Simulation summary

compound	theory	remark	result
CHC(O)CHCO* dissociation to CC(O)CHCO* + H* at the (10-11) surface of ruthenium	harmonic transition-state theory on rev-vdW-DF2	this method missed its lab check on barriers	200 °C forward rate constant, log10(k/s⁻¹) 9.1; 300 °C forward rate constant, log10(k/s⁻¹) 9.9; 400 °C forward rate constant, log10(k/s⁻¹) 10.4; log10 of the reverse rate coefficient in s⁻¹ per surface site at 300 °C, for unit coverages of the reacting species 5.5
reaction of adsorbed MoO2Br2 with adsorbed SiH3 to form adsorbed MoO2Br and SiH3Br on Mo(111)	harmonic transition-state theory on r²SCAN+rVV10//rev-vdW-DF2	the same calculation in rev-vdW-DF2 missed its lab check on barriers; only an estimate, as no saddle converged	log10 of the forward rate coefficient in s⁻¹ per surface site at 200 °C, for unit coverages of the reactants -12.4; log10 of the forward rate coefficient in s⁻¹ per surface site at 300 °C, for unit coverages of the reactants -7.7; log10 of the forward rate coefficient in s⁻¹ per surface site at 400 °C, for unit coverages of the reactants -4.4; log10 of the reverse rate coefficient in s⁻¹ per surface site at 300 °C, for unit coverages of the reacting species 7.1